Within r²SCAN+rVV10, the reaction Ru(tmm)(CO)3 → Ru(tmm)(CO)2* + CO (Ru(tmm)(CO)3 = tricarbonyl(trimethylenemethane)ruthenium) at a full inhibitor layer of 2,2,6,6-tetramethyl-3,5-heptanedione (enol) (bound by Hthd + OH* → C11H19O2* + H2O; 1.4 per nm²) on non-crystalline SiO₂ with 4.1 surface OH groups per square nanometer (1.45 nm² periodic slab model) (remark: not checked against measurements; an unconfirmed saddle; one patch of a glass that a learned potential made; the reference layer relaxed to a lower form; the slab has a lower form) is found to have an ETS − E(separated reactants) of 1.70 eV, an activation energy from the adsorbed state of 2.26 eV and a ΔETS, inhibited minus uninhibited surface, each at its best site of 0.67 eV.